monoclinic ZrO₂, Al_Zr–Ga_Zr pair, charge -1, spin 1/2, about C1 symmetry, nucleus: Zr with 7 O at 2.03 to 2.29 Å, 2.23 Å from the atom with the most spin by HSE06 hybrid DFT (remark: this charge is never the stable one; the isotropic part is numerically unsure by about 3 MHz; the isotropic part lacks core polarization) -> ⁹¹Zr Fermi contact term A_iso 7.63 MHz